When BiIn2Ni6Sb (space group P-6m2, No. 187) is calculated with PBEsol+DMFT, the largest screened d-shell local moment in the paramagnetic phase is 0.101 μB and the maximum equal-time d-shell moment is 0.988 μB.
When aluminum-site niobium in AlCo2Si2 (space group P-3m1, No. 164) (1 in every 6 substituted) is calculated with PBEsol+DMFT, the largest screened d-shell local moment in the paramagnetic phase is 0.053 μB and the maximum equal-time d-shell moment is 1.680 μB.
We ran PBEsol+DMFT on manganese-site rhenium (next to 6 Mn and 6 Ni) in Fe2Mn2Ni3 (space group R3m, No. 160) (25% Re-doped) and found that its largest screened d-shell local moment in the paramagnetic phase is 3.328 μB and its maximum equal-time d-shell moment is 3.535 μB.
We ran PBEsol+DMFT on a sheet of Br6GeMn2 (space group C2/m, No. 12) (number of layers: 1) and found that its largest screened d-shell local moment in the paramagnetic phase is 4.870 μB and its maximum equal-time d-shell moment is 4.883 μB.